Simulation summary

r2SCAN ΔSCF run on amorphous InGaZnO4, Ga atom (with a share of the trapped electrons; neighbours O at 1.88, 1.93 and 1.97 Å; nearest metal Ga at 3.12 Å; 1.76 Å from the defect) at an O vacancy (charge 0; the missing O was bonded to 1 In and 3 Ga; nearest metals Ga at 1.8 Å, Ga at 2.3 Å, Ga at 2.3 Å, In at 2.4 Å and Ga at 3.6 Å) (remark: not checked against measurements; a learned potential made the glass; it may ionize in a larger cell) finished: ΔEB(Ga 2p) with respect to the pristine-film Ga average = -1.16 eV